DFT results

Within DFT-r2SCAN, substitutional P on the Si site at the TiSi(001)/Si(111) interface (1.95×10¹⁴ atoms/cm²) (remark: the contact is strongly strained; an idealized interface; this method failed its lab check) is found to have an energy difference ΔE for Si-site substitution in bulk-like Si, measured from the main interface site of 1.38 eV, a substitutional dopant energy in the sixth silicon atomic layer from the interface, referenced to the primary interface site of 1.35 eV, a substitutional impurity energy in the third atomic plane of silicon, referenced to the principal interface site of 1.15 eV, a substitutional impurity energy in the first atomic plane of silicon, referenced to the principal interfacial site of 0.90 eV, an energy on the Si site in the first atomic layer of TiSi relative to the main interface site of 0.00 eV and a solute energy relative to the main interface site (substituted for Si, second atomic layer on the TiSi side) of 0.60 eV.
Within DFT-HSE06, C49-TiSi2(010) contact to Si0.5Ge0.5(001) with interstitial F at the interface (1.62×10¹⁴ atoms/cm²) (remark: another sort of site lies lower; an idealized interface; the same calculation in r2SCAN failed its lab check) is found to have an interstitial energy in the Si0.5Ge0.5 interior with respect to the main interface site of 1.82 eV, an E(interstitial at interface) − E(main interface site) of 0.00 eV, a dopant energy at an Si lattice site in layer 1 of C49-TiSi2, with the main interface site as zero of -0.25 eV and a relative energy of the interstitial in the interior of C49-TiSi2, with the main interface site as zero of 3.62 eV.
Within DFT-HSE06, substitutional As on the Si site at the TiSi(101)/Si(001) interface (1.69×10¹⁴ atoms/cm²) (remark: a nearly equal site gives another shift; an idealized interface; the same calculation in r2SCAN failed its lab check) is found to have an energy difference ΔE for Si-site substitution in bulk-like Si, measured from the main interface site of 0.83 eV, a substitutional impurity energy in the third atomic plane of silicon, referenced to the principal interface site of 0.38 eV, a dopant energy on the Si lattice site in the second Si atomic layer from the interface, relative to the primary interface site of 0.00 eV, an energy on the Si site in the first atomic layer of TiSi relative to the main interface site of 0.09 eV and a ΔE (substituting for Si in bulk TiSi, relative to the main interface site) of 0.39 eV.
substitutional S on the Si site at the TiSi(010)/Si(110) interface (1.59×10¹⁴ atoms/cm²) was studied in DFT-r2SCAN (remark: the contact is strongly strained; an idealized interface; this method failed its lab check), where its energy difference ΔE for Si-site substitution in bulk-like Si, measured from the main interface site equals 2.40 eV, its energy of an interstitial in Si away from the interface, relative to the main interface site equals 2.32 eV, its ΔE vs. main interface site (Si site, atomic layer 5 of Si) equals 2.33 eV, its substitutional impurity energy in the third atomic plane of silicon, referenced to the principal interface site equals 1.77 eV, its substitutional impurity energy in the first atomic plane of silicon, referenced to the principal interfacial site equals 0.00 eV and its solute energy relative to the main interface site (substituted for Si, second atomic layer on the TiSi side) equals 0.40 eV.
Within DFT-r2SCAN, the Si/Si0.75Ge0.25(001) heterojunction with Li incorporated interstitially at the interface (1.66×10¹⁴ atoms/cm²) (remark: the alloy is an ordered stand-in) is found to have an interstitial energy in the Si0.75Ge0.25 interior with respect to the main interface site of 0.00 eV, an E(interstitial at interface) − E(main interface site) of 0.00 eV and an energy of an interstitial in Si away from the interface, relative to the main interface site of 0.05 eV.
Within DFT-r2SCAN, substitutional Sn on the Ga or In site at the In0.5Ga0.5As/InP(001) heterointerface (1.43×10¹⁴ atoms/cm²) is found to have a ΔE (substituting for In in bulk In0.5Ga0.5As, relative to the main interface site) of -0.03 eV and a ΔE (substituting for Ga in bulk In0.5Ga0.5As, relative to the main interface site) of -0.04 eV.
Within DFT-HSE06, substitutional Pb on Ge or Si sites at the Si/Si0.75Ge0.25(001) heterointerface (1.66×10¹⁴ atoms/cm²) (remark: the alloy is an ordered stand-in) is found to have a ΔE (substituting for Si in bulk Si0.75Ge0.25, relative to the main interface site) of 0.02 eV, an energy on the Si site in the first atomic layer of Si0.75Ge0.25 relative to the main interface site of 0.01 eV, a dopant energy on the Si lattice site in the second Si atomic layer from the interface, relative to the primary interface site of 0.00 eV and an energy difference ΔE for Si-site substitution in bulk-like Si, measured from the main interface site of 0.03 eV.
Within DFT-HSE06, In substituting for Ga at the Au(001)/GaAs(001) interface (1.56×10¹⁴ atoms/cm²) (remark: an idealized interface; the same calculation in r2SCAN failed its lab check on Si and Ge) is found to have a ΔE (substituting for Ga in bulk GaAs, relative to the main interface site) of 0.31 eV, a relative energy (substituting for Ga in atomic layer 3 of GaAs, vs. main interface site) of 0.28 eV and an energy on the Ga site in the first atomic layer of GaAs relative to the main interface site of 0.00 eV.
Within DFT-r2SCAN, Si0.5Ge0.5 on Ge(001) with a substitutional Zn impurity (Ge or Si site) at the interface (1.55×10¹⁴ atoms/cm²) (remark: the alloy is an ordered stand-in) is found to have a ΔE (substituting for Ge in bulk Si0.5Ge0.5, relative to the main interface site) of 0.41 eV and a ΔE (substituting for Si in bulk Si0.5Ge0.5, relative to the main interface site) of 0.35 eV.
interstitial Cl at the NiGe(001)/Ge(001) interface (1.03×10¹⁴ atoms/cm²) was studied in DFT-HSE06 (remark: another sort of site lies lower; the contact is strongly strained; an idealized interface; the same calculation in r2SCAN failed its lab check), where its energy of an interstitial in Ge away from the interface, relative to the main interface site equals 2.49 eV, its E(interstitial at interface) − E(main interface site) equals 0.00 eV, its substitutional impurity energy in the first atomic plane of germanium, referenced to the principal interfacial site equals -0.07 eV and its interstitial energy in the NiGe interior with respect to the main interface site equals 3.65 eV.
Si0.5Ge0.5 on Ge(001) with a substitutional Pb impurity (Ge or Si site) at the interface (1.55×10¹⁴ atoms/cm²) was studied in DFT-r2SCAN (remark: the alloy is an ordered stand-in), where its ΔE (substituting for Ge in bulk Si0.5Ge0.5, relative to the main interface site) equals 0.07 eV and its ΔE (substituting for Si in bulk Si0.5Ge0.5, relative to the main interface site) equals 0.06 eV.
Within DFT-r2SCAN, substitutional Al on the Ga or In site at the In0.5Ga0.5P/GaAs(001) heterointerface (1.56×10¹⁴ atoms/cm²) is found to have a ΔE (substituting for In in bulk In0.5Ga0.5P, relative to the main interface site) of -0.05 eV and a ΔE (substituting for Ga in bulk In0.5Ga0.5P, relative to the main interface site) of -0.07 eV.
Within DFT-HSE06, S replacing N at the interface between In0.25Ga0.75N and the GaN(0001) substrate (2.85×10¹⁴ atoms/cm²) is found to have a ΔE (substituting for N in bulk GaN, relative to the main interface site) of 0.49 eV, an energy on the N site in the first atomic layer of In0.25Ga0.75N relative to the main interface site of 0.00 eV and a ΔE (substituting for N in bulk In0.25Ga0.75N, relative to the main interface site) of 0.12 eV.
Within DFT-r2SCAN, F interstitial at the Si(001)/SiO2 interface, dimer-containing model (1.69×10¹⁴ atoms/cm²) (remark: energies inside the insulator are largely the cost of charging the slab; a lone dopant may differ; an idealized interface; this method failed its lab check) is found to have an energy of an interstitial in Si away from the interface, relative to the main interface site of 1.96 eV, an E(interstitial at interface) − E(main interface site) of 0.00 eV, a ΔE(X_O, interface) vs. main interface site of 0.00 eV, an interstitial energy in the SiO2 interior with respect to the main interface site of 3.05 eV and a ΔE (substituting for O in bulk SiO2, relative to the main interface site) of 2.43 eV.
Within DFT-HSE06, Y in place of Ti at the interface of C49-TiSi2(010) on Si0.5Ge0.5(001) (1.62×10¹⁴ per cm²) (remark: an idealized interface; the same calculation in r2SCAN failed its lab check) is found to have a ΔE(X_Ti, layer 2 of C49-TiSi2), referenced to the main interface site of -0.01 eV and a −E_seg for a dopant on the Ti site in bulk C49-TiSi2, with E_seg = E(main interface site) − E(bulk) of 1.44 eV.
Within DFT-r2SCAN, Ge substituting for Si at the type-B CoSi2(111)/Si(111) interface (1.95×10¹⁴ atoms/cm²) (remark: the contact is strongly strained; an idealized interface; this method failed its lab check) is found to have an energy difference ΔE for Si-site substitution in bulk-like Si, measured from the main interface site of 0.05 eV, a substitutional dopant energy in the sixth silicon atomic layer from the interface, referenced to the primary interface site of 0.05 eV, a substitutional impurity energy in the third atomic plane of silicon, referenced to the principal interface site of 0.05 eV, a dopant energy on the Si lattice site in the second Si atomic layer from the interface, relative to the primary interface site of 0.00 eV, a substitutional impurity energy in the first atomic plane of silicon, referenced to the principal interfacial site of 0.11 eV and an energy on the Si site in the first atomic layer of CoSi2 relative to the main interface site of 0.48 eV.
Tl in place of Ge or Si at the interface of Si0.5Ge0.5 on Si(001) (1.69×10¹⁴ per cm²) was studied in DFT-r2SCAN (remark: the alloy is an ordered stand-in), where its solute energy relative to the main interface site (substituted for Si, second atomic layer on the Si0.5Ge0.5 side) equals 0.00 eV, its ΔE (substituting for Ge in bulk Si0.5Ge0.5, relative to the main interface site) equals 0.05 eV and its ΔE (substituting for Si in bulk Si0.5Ge0.5, relative to the main interface site) equals -0.05 eV.
Within DFT-r2SCAN, C substituting for Si at the type-B CoSi2(111)/Si(111) interface (1.95×10¹⁴ atoms/cm²) (remark: another sort of site lies lower; a nearly equal site gives another shift; the contact is strongly strained; a lone dopant may differ; an idealized interface; this method failed its lab check) is found to have an energy difference ΔE for Si-site substitution in bulk-like Si, measured from the main interface site of -0.03 eV, a substitutional dopant energy in the sixth silicon atomic layer from the interface, referenced to the primary interface site of -0.03 eV, a substitutional impurity energy in the third atomic plane of silicon, referenced to the principal interface site of 0.00 eV, a dopant energy on the Si lattice site in the second Si atomic layer from the interface, relative to the primary interface site of 0.01 eV, a substitutional impurity energy in the first atomic plane of silicon, referenced to the principal interfacial site of 0.73 eV and a ΔE (substituting for Co in bulk CoSi2, relative to the main interface site) of 0.52 eV.
Within DFT-r2SCAN, Mg substituting for In at the Au(001)/InP(001) interface (1.43×10¹⁴ atoms/cm²) (remark: a lone dopant may differ; an idealized interface; this method failed its lab check on Si and Ge) is found to have a ΔE (substituting for In in bulk InP, relative to the main interface site) of 0.75 eV, an energy change on moving the impurity from the main interface site to the In site in the 7th atomic layer of InP of 0.59 eV, a relative energy (substituting for In in atomic layer 3 of InP, vs. main interface site) of 0.20 eV and an energy on the In site in the first atomic layer of InP relative to the main interface site of 0.00 eV.
Within DFT-HSE06, substitutional As on the Si site at the WSi2(110)/Si(111) interface (1.95×10¹⁴ atoms/cm²) (remark: the contact is strongly strained; an idealized interface; the same calculation in r2SCAN failed its lab check) is found to have an energy difference ΔE for Si-site substitution in bulk-like Si, measured from the main interface site of 0.63 eV, a substitutional impurity energy in the third atomic plane of silicon, referenced to the principal interface site of 0.47 eV, a dopant energy on the Si lattice site in the second Si atomic layer from the interface, relative to the primary interface site of 0.00 eV and a ΔE (substituting for Si in bulk WSi2, relative to the main interface site) of 1.43 eV.
substitutional W on the Ti site at the C49-TiSi2(010)/Si0.5Ge0.5(001) interface (1.62×10¹⁴ atoms/cm²) was studied in DFT-r2SCAN (remark: an idealized interface; this method failed its lab check), where its ΔE (substituting for Ge in bulk Si0.5Ge0.5, relative to the main interface site) equals 4.35 eV, its ΔE (substituting for Si in bulk Si0.5Ge0.5, relative to the main interface site) equals 4.30 eV, its ΔE(X_Ti, layer 2 of C49-TiSi2), referenced to the main interface site equals 0.00 eV and its −E_seg for a dopant on the Ti site in bulk C49-TiSi2, with E_seg = E(main interface site) − E(bulk) equals 0.87 eV.
oxygen substitution for arsenic at the TiN(001)/In0.5Ga0.5As(001) interface (1.44×10¹⁴ atoms/cm²) was studied in DFT-HSE06 (remark: an idealized interface; the same calculation in r2SCAN failed its lab check on Si and Ge), where its ΔE (substituting for As in bulk In0.5Ga0.5As, relative to the main interface site) equals 1.89 eV, its relative energy (substituting for As in atomic layer 3 of In0.5Ga0.5As, vs. main interface site) equals 1.16 eV and its energy on the As site in the first atomic layer of In0.5Ga0.5As relative to the main interface site equals 0.00 eV.
Within DFT-HSE06, Pt substituting for Ni at the NiSi2(001)/Si(001) interface (1.69×10¹⁴ atoms/cm²) (remark: this method puts another site lower; an idealized interface; the same calculation in r2SCAN failed its lab check) is found to have an energy on the Ni site in the first atomic layer of NiSi2 relative to the main interface site of 0.00 eV, a relative energy (substituting for Ni in atomic layer 3 of NiSi2, vs. main interface site) of -0.10 eV and a ΔE (substituting for Ni in bulk NiSi2, relative to the main interface site) of 0.02 eV.
Ge in place of Ga or In at the interface of In0.25Ga0.75As on GaAs(001) (1.56×10¹⁴ per cm²) was studied in DFT-r2SCAN, where its ΔE (substituting for Ga in bulk GaAs, relative to the main interface site) equals 0.04 eV, its energy change on moving the impurity from the main interface site to the Ga site in the 7th atomic layer of GaAs equals 0.04 eV, its relative energy (substituting for Ga in atomic layer 3 of GaAs, vs. main interface site) equals 0.00 eV, its energy on the Ga site in the first atomic layer of GaAs relative to the main interface site equals 0.00 eV, its solute energy relative to the main interface site (substituted for Ga, second atomic layer on the In0.25Ga0.75As side) equals 0.00 eV and its ΔE (substituting for Ga in bulk In0.25Ga0.75As, relative to the main interface site) equals -0.04 eV.